First-principles data

r2SCAN+rVV10 gives fcc Au(110) grown on cubic ZnSe(110) (remark: this method failed a lab check: work of separation) an ideal work of separation of 0.88 J m⁻².
r2SCAN+rVV10 predicts that rutile RuO2(100) grown on cubic Bi2Sn2O7(110) (remark: this method failed a lab check: work of separation) has an ideal work of separation of 0.88 J m⁻².
r2SCAN+rVV10 gives Pm-3m YZn(110) on Pnma BaCu2S2(001) (remark: this method failed a lab check: work of separation) an ideal work of separation of 2.71 J m⁻².
r2SCAN+rVV10 predicts that cubic Cs2TeBr6(111) grown on tetragonal Bi2O2Se(101) has an ideal work of separation of 0.36 J m⁻², a closest atomic contact across the interface of 3.05 angstrom and a dipole potential step across the interface of -0.03 eV.
r2SCAN+rVV10 predicts that Im-3m Fe(100) on Pa-3 CuS2(100) has an ideal work of separation of 3.09 J m⁻², a closest atomic contact across the interface of 2.29 angstrom and a work function of the film minus that of the substrate of -1.47 eV.
r2SCAN+rVV10 gives hexagonal VP(10-10) grown on trigonal Ti2O(10-10) an ideal work of separation of 4.09 J m⁻², a closest atomic contact across the interface of 2.21 angstrom and a work function of the film minus that of the substrate of 1.21 eV.
r2SCAN+rVV10 gives tetragonal MoO2(001) grown on cubic LaH2(111) an ideal work of separation of 2.52 J m⁻², a closest atomic contact across the interface of 1.80 angstrom and a work function of the film minus that of the substrate of 1.39 eV.
r2SCAN+rVV10 gives P42/mnm RuO2(101) on I41/a BaWO4(101) (remark: this method failed a lab check: work of separation) an ideal work of separation of 0.71 J m⁻².
r2SCAN+rVV10 predicts that the CuAu(101)/Mo2C(111) interface has an ideal work of separation of 2.98 J m⁻², a W_ad (capped at 2γ_metal) of 2.81 J m⁻², a contact angle θ of 0 ° and an interface spacing of 1.40 angstrom.
r2SCAN+rVV10 predicts that rhombohedral Sb(0001) grown on tetragonal PdHg(110) has an ideal work of separation of 1.13 J m⁻², a closest atomic contact across the interface of 2.67 angstrom and a work function of the film minus that of the substrate of -0.21 eV.
r2SCAN+rVV10 gives F-43m BeS(110) on Fm-3m GeTe(110) an ideal work of separation of 0.24 J m⁻², a closest atomic contact across the interface of 3.34 angstrom and a dipole potential step across the interface of 0.03 eV.
r2SCAN+rVV10 predicts that cubic NiAl(110) grown on orthorhombic Ba3P4(010) (remark: this method failed a lab check: work of separation) has an ideal work of separation of 1.11 J m⁻².